1. amorphous SiCN:H with a hydrogen content of 39 at.% (simulation cell Si$_{36}$N$_{22}$C$_{28}$H$_{54}$), reaction Si-C + NH3 → Si-NH2 + H-C of one molecule with one Si-C bond, molecule in place before attack on Si with 1 N and 3 C ligands, at one bond of length 1.96 Å selected for a low TS, leaving C attached to 1 H and 3 Si at 102°, 111° and 121° relative to the bond: r2SCAN+rVV10 (remark: the glass is a bond-switching model) net atomic charge on the attacked Si (Bader) 2.80 e, AIM charge on the departing carbon atom -2.03 e, Bader charge on the N atom of the molecule -1.21 e, q$_{Bader}$(transferred H) 0.39 e